Computed values

With MS2, we obtain for InSc$_{2}$Y$_{2}$N$_{5}$ (space group P1) (P1 ordered phase, 63% dissimilar pairs) a hole mass (harmonic mean over directions) of 0.594 m_e. Calculations on HfAl$_{2}$BaO$_{6}$ (space group R32) (3 GPa) with PBE yield a lattice constant a of 5.365 Å, a lattice constant c of 13.19 Å, a density of 7.056 g/cm³, a mean distance to the nearest neighbour of 2.003 Å, a shortest distance from Ba to its first shell of neighbours of 2.505 Å and a longest distance from Ba to its first shell of neighbours of 2.860 Å.